| crystal | system | method | remark | result |
|---|---|---|---|---|
| a-Al2O3 (7.2 OH/nm²) | reaction O-[C10H23Si]* + MoO2Cl2 → O-MoOCl2(O[C10H23Si])* at a full inhibitor layer of (dimethylamino)dimethyl(octyl)silane (bound by SiMe2(nOct)(NMe2) + H* → SiC10H23* + C2H7N; 2.7 per nm²), 1.11 nm² cell | ωB97M-V//r²SCAN+rVV10 | not checked against measurements; an unconfirmed saddle; one patch of a glass that a learned potential made; the slab has a lower form | TS energy relative to separated reactants 0.63 eV; energy barrier with respect to the adsorbed state 1.28 eV |
| clean NiSi(010) facet (space group No. 62 in the Pnma setting, shortest lattice vector b) | reaction Hf(NMe2)4 → Hf(NMe2)3* + NMe2* (Hf(NMe2)4 = tetrakis(dimethylamido)hafnium) at a full inhibitor layer of aniline (bound by aniline → C6H6N* + H*; 2.7 per nm²), less one molecule per cell,, 1.13 nm² cell | r²SCAN+rVV10 | not checked against measurements; an unconfirmed saddle; the slab has a lower form | TS energy relative to separated reactants -0.38 eV; energy barrier with respect to the adsorbed state 0.78 eV; inhibitor-induced shift in transition-state energy (inhibited minus uninhibited surface, each at its best site) 2.26 eV |